DFT results

Formula	Symmetry	Case	Method	Remark	Result
gaseous TiH(vinyl)3	-	name: hydridotrivinyltitanium	ωB97M-V//ωB97X-D3(BJ)	-	change in the cation's energy on relaxing from the neutral's geometry (the cation is rearranged) -3.78 eV
Ge(100)-(2×1), with one I on each dimer atom	-	etch step (*Ge)2(*GeI)GeI + Br(g) → (*Ge)2GeIBr + *GeI• (Br• breaking the Ge-Ge dimer bond), 1.28 nm² cell	HSE06-D3(BJ)//r²SCAN+rVV10	this method missed its lab check on barriers; its electronic state is in doubt; semilocal DFT tends to lower or remove radicals' barriers; the etchant has already bound at the start; the saddle may be that of another motion	activation barrier (from an intermediate) 0.08 eV
SiClF3(ads) → SiF3(ads) + Cl(ads) on CoSi2(110) with mixed Co/Si termination	-	-	RPBE//rev-vdW-DF2	not checked against measurements	reaction energy (each species adsorbed separately) -0.44 eV
indium gallium oxide (amorphous, 2 In per 1 Ga)	-	O atom (bonded to 3 In; 3.85 Å from the defect) at interstitial H (charge -1; as a hydroxyl; nearest metals Ga at 2.4 Å, In at 2.6 Å, Ga at 2.8 Å, In at 3.0 Å and In at 3.1 Å)	DFT-r2SCAN	such values missed their lab check; a learned potential made the glass; metals trap two of the electrons, and in HSE06 such forms are almost never as stable as charge +1	quadrupole coupling C_Q of ¹⁷O 5.49 MHz; field-gradient asymmetry η 0.23
gallium zinc oxide (amorphous, 1 Ga per 2 Zn)	-	Zn atom (bonded to 4 O at 1.92 to 2.00 Å), defect-free, melt-quenched sample 5	r²SCAN with semicore states	such values missed their lab check; a learned potential made the glass	quadrupole coupling C_Q of ⁶⁷Zn -13.2 MHz
Sb on W's site in amorphous Ni55W45	-	mean over sites	DFT-r2SCAN	not checked against measurements; a learned potential made the glass; only 1 site gave a value; sites were chosen for an easy hop of the host's atom	barrier to hop into a neighbouring W vacancy 0.28 eV
β-Ga2O3	C2/m	Se on O's site, on the O site with 3 Ga neighbours at a mean 1.91 Å, net spin 1 μB at charge +1 and 0 μB at charge 0	DD-r²SCAN	one charge is never the lowest (negative U); the host also self-traps holes; such barriers missed their lab check, and real ones can be far lower	Marcus capture barrier (hole capture at charge 0) 0.26 eV
ZnF2(110)	-	ligand transfer F* + SiCl3(CH3) → Cl* + SiFCl2(CH3), which hands Cl to a top Zn atom (originally bonded to 5 F), 1.65 nm² cell	ωB97M-V//r²SCAN+rVV10	r2SCAN+rVV10 missed its lab check on barriers; a more strongly bound state lies off this path	overall barrier (largest rise from any state to a later one, desorption included) 0.74 eV
hexagonal MoSi2(10-11) surface (Si-terminated) containing one Sc-on-Mo point defect at a depth of 4.6 Å	-	-	BEEF-vdW on rescaled rev-vdW-DF2 geometries	the same calculation in rev-vdW-DF2 missed its lab check on pure metals	substitution energy (Sc taken from solid Sc, Mo returned to solid Mo) 0.58 eV
reaction H2* → 2 H* on Ru/Si-terminated CsCl-type RuSi(110) precovered with 6.2 P per nm²	-	0.97 nm² of surface per periodic cell	optB88-vdW//rev-vdW-DF2	the same calculation in rev-vdW-DF2 missed its lab check on clean surfaces' barriers	activation barrier from the adsorbed reactant 0.77 eV; reverse activation barrier from the separately adsorbed products 0.69 eV; energy of the transition state relative to the gas-phase reactant 0.67 eV
zinc-blende GaAs	F-43m	As on Ga's site next to Ga on As's site, charge +1, spin 1/2, about Cs symmetry, nucleus: Ga with 1 Ga at 2.39 Å and 3 As at 2.45 to 2.47 Å, 2.39 Å from the atom with the most spin	r²SCAN on HSE06 geometries	probably depends on the cell's size; sensitive to the k-mesh; rough, as it's sensitive to the k-mesh; the isotropic part lacks core polarization; in a test radical the isotropic part was over 25% off the all-electron value	isotropic ⁶⁹Ga hyperfine coupling a -38.0 MHz; axial ⁶⁹Ga hyperfine coupling b (A∥ = a + 2b) -0.78 MHz
gas-phase formation of Ta(CH3O)4F and HF from Ta(CH3O)3F2 and CH3OH by protonolysis	-	-	ωB97X-D3(BJ)	-	activation entropy at 298 K and 1 bar (from separated reactants, singlet path) -172.9 J/(mol K); zero-point contribution to the activation enthalpy (from separated reactants, singlet path) 2.6 kJ/mol